Computed values

Formula	Space group	Case	Functional	Remark	Result
monoclinic Ga2B2N2SbAs	Cm	-	r²SCAN	-	average volume per atom 14 A^3/atom
tetragonal La2CuGaSb	P4/mmm	-	MACE-MPA-0 (machine-learned potential)	-	elastic stiffness constant C44 9.01 GPa; polycrystalline Poisson's ratio ν (Hill average) 0.374; polycrystalline longitudinal sound velocity 3.218 km s⁻¹; aggregate shear-wave velocity VS 1.444 km s⁻¹; Debye temperature from elastic constants 159.3 K
tetragonal Al2STe2	I41md	-	AM05	-	theoretical lowest direct band-gap energy E_dir 1.723 eV
Hf5Pd3	P4/mmm	-	HSE	-	elastic stiffness constant C33 175.9 GPa; elastic stiffness constant C44 51.35 GPa; polycrystalline Poisson's ratio ν (Hill average) 0.337; polycrystalline longitudinal sound velocity 4.005 km s⁻¹; aggregate shear-wave velocity VS 1.988 km s⁻¹; Debye temperature from elastic constants 247.6 K
tetragonal ScPd5Sb	P4/mmm	-	mBEEF	-	average volume per atom 17 A^3/atom
trigonal HfPt2SSe5	P3m1	-	rVV10	without LO-TO splitting	highest-frequency Γ mode without LO–TO splitting 294 cm^-1
TiCo2Al2	I4/mmm	at 4 GPa	EAM (force field)	-	average volume per atom 14 A^3/atom
monoclinic ordered Al0.5Ga0.5SbO4	P2	-0.5% equibiaxial strain in (001)	GGA-PBEsol	-	average volume per atom 10 A^3/atom